According to GGA-PBE, VCoSi (Pnma) (-0.5% biaxial strain in the (001) plane) has a distance from cobalt to the furthest atom in its first coordination sphere of 2.275 Å and a lattice strain perpendicular to the (001) planes of 0.381 %.